First-principles data

Compound & Space group & Case & Functional & Remark & Activation energy of diffusion at a fixed vacancy concentration [eV] \\
\hline
Ni2Si & Pnma & Ti migration by the vacancy mechanism, on Ni's site, paired with a vacancy of Ni, axes b < a < c & r2SCAN meta-GGA & this method missed its lab check & 1.42 \\
Al$_{3}$Ni$_{2}$ & P-3m1 & Fe diffusion via vacancies, Al-site substitutional–vacancy pair, vacancy also on the Al site & optB86b-vdW on r2SCAN geometries & the same calculation in r2SCAN missed its lab check & 0.83 \\
AlIr & Pm-3m & Os diffusion via vacancies, Ir-site substitutional–vacancy pair, vacancy also on the Ir site & PBEsol on r2SCAN geometries & the same calculation in r2SCAN missed its lab check; an upper bound & 5.72 \\
NV$_{2}$ & P-31m & Zr diffusion via vacancies, V-site substitutional–vacancy pair, vacancy also on the V site & RPBE on r2SCAN geometries & the same calculation in r2SCAN missed its lab check & 2.26 \\
MoN & Pnma & Ta diffusion via vacancies, substituting for Mo, with an Mo vacancy partner, cell setting b < c < a & RPBE on r2SCAN geometries & the same calculation in r2SCAN missed its lab check; the perfect host can distort, which makes this less sure; a lower path may be missing & 2.62 \\
Ni$_{3}$Si & Pm-3m & Ca diffusion via vacancies, Ni-site substitutional–vacancy pair, vacancy also on the Ni site & RPBE on r2SCAN geometries & the same calculation in r2SCAN missed its lab check & 0.56 \\
AlSc & Pm-3m & Pd diffusion via vacancies, Sc-site substitutional–vacancy pair, vacancy also on the Sc site & RPBE on r2SCAN geometries & the same calculation in r2SCAN missed its lab check; the whole cell distorts, so it may depend on the cell's size; may not be converged with the cell's size; an upper bound & 1.35 \\
CMo & P-6m2 & Os diffusion via vacancies, Mo-site substitutional–vacancy pair, vacancy also on the Mo site & optB86b-vdW on r2SCAN geometries & the same calculation in r2SCAN missed its lab check & 3.16 \\
AlRu & Pm-3m & vanadium diffusion via vacancies, from substitutional V on the Ru sublattice plus an Ru vacancy, the most stable pair having V on an Al site & PBEsol on r2SCAN geometries & the same calculation in r2SCAN missed its lab check; an upper bound & 1.66 \\
CoSi$_{2}$ & Fm-3m & La diffusion via vacancies, Si-site substitutional–vacancy pair, vacancy also on the Si site & optB86b-vdW on r2SCAN geometries & the same calculation in r2SCAN missed its lab check; a structure wasn't relaxed in its final electronic state; an upper bound & -0.35 \\
Al$_{2}$Pt & Fm-3m & Mo diffusion via vacancies, Al-site substitutional–vacancy pair, vacancy also on the Al site & r2SCAN meta-GGA & this method missed its lab check & 1.31 \\
RuSi & Pm-3m & Ge diffusion via vacancies, Si-site substitutional–vacancy pair, vacancy also on the Si site & RPBE on r2SCAN geometries & the same calculation in r2SCAN missed its lab check & 1.71 \\
B$_{2}$Nb & P6/mmm & Sn diffusion via vacancies, Nb-site substitutional–vacancy pair, vacancy also on the Nb site & PBEsol on r2SCAN geometries & the same calculation in r2SCAN missed its lab check & 4.79 \\
AlOs & Pm-3m & Ga diffusion via vacancies, Os-site substitutional–vacancy pair, vacancy also on the Os site & r2SCAN meta-GGA & this method missed its lab check; an upper bound & 2.81 \\
RhSi & Pnma & Sn migration by the vacancy mechanism, on Si's site, paired with a vacancy of Si, axes b < a < c & RPBE on r2SCAN geometries & the same calculation in r2SCAN missed its lab check & 0.99 \\
Al$_{2}$Cu & I4/mcm & Nb diffusion via vacancies, Al-site substitutional–vacancy pair, vacancy also on the Al site & PBEsol on r2SCAN geometries & the same calculation in r2SCAN missed its lab check & 0.69 \\
AlCTi$_{2}$ & P6$_{3}$/mmc & Pd diffusion via vacancies, Al-site substitutional–vacancy pair, vacancy also on the Al site & PBEsol on r2SCAN geometries & the same calculation in r2SCAN missed its lab check & 0.74 \\
C$_{2}$SiTi$_{3}$ & P6$_{3}$/mmc & Zr diffusion via vacancies, Si-site substitutional–vacancy pair, vacancy also on the Si site & r2SCAN meta-GGA & this method missed its lab check & 1.15 \\
SiTi & Pnma & vanadium diffusion via vacancies, substituting for Ti, with an Ti vacancy partner, cell setting b < c < a & RPBE on r2SCAN geometries & the same calculation in r2SCAN missed its lab check & 3.04 \\
NNb & P-6m2 & Hf diffusion via vacancies, Nb-site substitutional–vacancy pair, vacancy also on the Nb site & RPBE on r2SCAN geometries & the same calculation in r2SCAN missed its lab check & 2.61 \\
Mo$_{3}$Si & Pm-3n & K diffusion via vacancies, Mo-site substitutional–vacancy pair, vacancy also on the Mo site & r2SCAN meta-GGA & this method missed its lab check & 1.96 \\
Ru2Al3 & I4/mmm & Mg migration by the vacancy mechanism, on Ru's site, paired with a vacancy of Ru & PBEsol on r2SCAN geometries & the same calculation in r2SCAN missed its lab check; an upper bound & 2.82 \\
ZrB2 & P6/mmm & Ga migration by the vacancy mechanism, on Zr's site, paired with a vacancy of Zr & optB86b-vdW on r2SCAN geometries & the same calculation in r2SCAN missed its lab check; may not be converged with the cell's size & 4.29 \\
AlRh & Pm-3m & Cr diffusion via vacancies, Rh-site substitutional–vacancy pair, vacancy also on the Rh site & optB86b-vdW on r2SCAN geometries & the same calculation in r2SCAN missed its lab check; an upper bound & 3.30 \\
Ti2AlN & P63/mmc & Sb migration by the vacancy mechanism, on Al's site, paired with a vacancy of Al & PBEsol on r2SCAN geometries & the same calculation in r2SCAN missed its lab check & 0.40 \\
RuTi & Pm-3m & Ag diffusion via vacancies, Ru-site substitutional–vacancy pair, vacancy also on the Ru site & PBEsol on r2SCAN geometries & the same calculation in r2SCAN missed its lab check; an upper bound & 3.82 \\
NZr & Fm-3m & La diffusion via vacancies, Zr-site substitutional–vacancy pair, vacancy also on the Zr site & RPBE on r2SCAN geometries & the same calculation in r2SCAN missed its lab check & 3.86 \\
B$_{2}$Hf & P6/mmm & Be diffusion via vacancies, Hf-site substitutional–vacancy pair, vacancy also on the Hf site & r2SCAN meta-GGA & this method missed its lab check; may not be converged with the cell's size & 4.69 \\
NV & P-6m2 & Rh diffusion via vacancies, N-site substitutional–vacancy pair, vacancy also on the N site & r2SCAN meta-GGA & this method missed its lab check; may not be converged with the cell's size; an upper bound & 2.49 \\
CNb & Fm-3m & Zr diffusion via vacancies, Nb-site substitutional–vacancy pair, vacancy also on the Nb site & optB86b-vdW on r2SCAN geometries & the same calculation in r2SCAN missed its lab check & 5.16 \\
MoP & P-6m2 & Rh diffusion via vacancies, P-site substitutional–vacancy pair, vacancy also on the P site & PBEsol on r2SCAN geometries & the same calculation in r2SCAN missed its lab check; an upper bound & 1.54 \\
NbSi2 & P6222 & Ir migration by the vacancy mechanism, on Si's site, paired with a vacancy of Si & optB86b-vdW on r2SCAN geometries & the same calculation in r2SCAN missed its lab check & 0.38 \\